Simulation summary

Q: What does G0W0@r²SCAN, plus r²SCAN's shift by spin-orbit coupling give for Ba3P3O10Cl (Pca21) (on the r2SCAN structure)?
A: The calculated bandgap energy is 8.42 eV.